rev-vdW-DF2 gives Co(CH3CH(CH2)NC(CH3)NCH(CH3)CH3)(iPr-amd) adsorbed on Co/Si-terminated CoSi(100) (iPr-amd: N,N'-diisopropylacetamidinate) a nearest-neighbour Co_ads–Si_surf distance of 2.18 angstrom, a minimum Co(ads)-Co(surf) bond distance of 2.48 angstrom, a nearest-neighbour C_ads–Si_surf distance of 1.92 angstrom, a nearest-neighbour N_ads–Co_surf distance of 1.95 angstrom, a nearest-neighbour H_ads–Co_surf distance of 1.78 angstrom and a nearest-neighbour N_ads–Si_surf distance of 1.90 angstrom.
LC-ωPBE-D3(BJ)/SMD//B3LYP-D4 with no outer waters gives the aqueous conversion of [Zn(C2H3N)(H2O)5]²⁺ (octahedral, singlet, ligand bound by 1 N) to [Zn(C2H3N)(H2O)4]²⁺ (trigonal bipyramidal, singlet, ligand bound by 1 N) (balanced by liquid water; ligand, in any protonation state: acetonitrile) (remark: not checked against measurements) a standard Gibbs energy change at 25 °C of 8.2 kJ mol⁻¹.
r2SCAN molecular dynamics predicts that the recoil ejection of Cl from the surface of (2×1)-reconstructed Si(100) surface with each dimer bearing one H and one OH, the latter always on the same side of the row, and then 0.8 × 10¹⁴ cm⁻² of Cl put in place of OH (Cl coordinated to 1 Si of the surface and sitting 0.14 Å below the top atom, one run after a 4.953 eV kick straight out along the normal, lateral cell area 1.18 nm², 0 K) has a Cl height change z(10.3 fs) − z(0) of 0.52 angstrom, a Cl height change z(22.3 fs) − z(0) of 1.03 angstrom, a Cl height change z(35.8 fs) − z(0) of 1.52 angstrom, a Cl height change z(53.8 fs) − z(0) of 2.03 angstrom and a Cl height change z(74.8 fs) − z(0) of 2.52 angstrom.
DFT-r2SCAN predicts that an H atom (neighbours Zn at 1.79 Å (which has 4 O), Zn at 1.90 Å (3 O), Zn at 2.21 Å (4 O); nearest O at 2.42 and 2.47 Å) with the most spin in its sphere at interstitial H (charge 0; as H on metal; nearest metals Zn at 1.8 Å, Zn at 1.9 Å, Zn at 2.2 Å, Zn at 2.6 Å and Zn at 2.8 Å) in amorphous gallium-zinc oxide (1:1 Ga:Zn) (remark: a learned potential made the glass; the structure isn't a minimum in HSE06; this form is never the stable one in HSE06) has a ¹H Fermi contact hyperfine coupling of 718 MHz, a ¹H A-tensor principal value (smallest by absolute value) of 716 MHz, a ¹H A-tensor principal value (middle by absolute value) of 717 MHz and a ¹H HFCC (largest-magnitude principal component) of 721 MHz.
harmonic transition-state theory on optB88-vdW//rev-vdW-DF2 predicts that PF* → F* + P* dissociation on Si-terminated RhSi(011) (MnP type, axes b < a < c) (remark: the same calculation in rev-vdW-DF2 missed its lab check on barriers) has a log10 of the forward rate constant in s⁻¹ at 200 °C of 8.8, a log10 of the forward rate constant in s⁻¹ at 300 °C of 9.4, a log10 of the forward rate constant in s⁻¹ at 400 °C of 9.9 and a log10 kb (s⁻¹ per site, unit coverages) at 300 °C of -0.7.
PBE0-D3(BJ)//ωB97X-D3(BJ) gives the dissociative attachment process e + TaOBr → Br + TaO⁻ in the gas phase (remark: not checked against measurements; a ground state's spin is unsure) a 0 K thermochemical threshold energy of 2.95 eV.
scalar-relativistic PBE0 predicts that an isolated pair of neutral C and Xe atoms (lowest electronic state found, classical scattering by the repulsive part of the potential, by centre-of-mass energy) (remark: not checked against measurements) has a σm at 100 eV of 3.18 Å², a σm at 300 eV of 1.76 Å², a σm at 1000 eV of 0.812 Å² and a σm at 3000 eV of 0.349 Å².
r2SCAN with half a core hole gives an O atom (of a hydroxyl; neighbours Ga at 1.85 Å (which has 4 O), Ga at 1.94 Å (5 O); H at 1.008 Å; 1.01 Å from the defect) at interstitial H (charge +1; as a hydroxyl; nearest metals Ga at 2.2 Å, Ga at 2.3 Å, Ga at 2.6 Å, Ga at 2.9 Å and Ga at 2.9 Å) in amorphous Ga₂O₃ (a-Ga₂O₃) (remark: such values missed their lab check; a learned potential made the glass; includes a lasting rearrangement of the glass) an O K-edge absorption onset shift relative to the same atom without the defect of 1.63 eV and a ΔE_centroid (O K-edge XAS, relative to the same atom without the defect) of 1.48 eV.